rev-vdW-DF2 predicts that Al(C2H5)I2 adsorbed on Al-terminated γ-TiAl(110) (remark: some starts fell apart, so it may be short-lived) has a shortest Al-Ti distance (adsorbate Al, surface Ti) of 2.78 Å, a shortest Al_ads–Al_surf distance of 2.93 Å, a shortest I-Al distance (adsorbate I, surface Al) of 2.71 Å, an Al–C bond distance in the adsorbate of 2.00 Å, a d_C–C of the adsorbed species of 1.53 Å and a longest Al-I bond length in the adsorbate of 2.93 Å.
rev-vdW-DF2 predicts that Al(CH3) adsorbed on the Al-terminated Al3Ti(110) surface has a shortest Al-Ti distance (adsorbate Al, surface Ti) of 2.57 Å, a shortest Al_ads–Al_surf distance of 2.90 Å, an Al–C bond distance in the adsorbate of 1.97 Å and a C–H bond distance in the adsorbate of 1.10 Å.